Calculated properties

compound	method	result
Fm-3m Pt(100) on Fm-3m RbH(100)	r2SCAN+rVV10	shortest interatomic distance across the interface 1.60 Å; interface dipole potential 5.37 eV
Ti2AlC (0001) (P63/mmc) with a Co2MnGa (111) (Fm-3m) overlayer	r2SCAN+rVV10	shortest interatomic distance across the interface 2.40 Å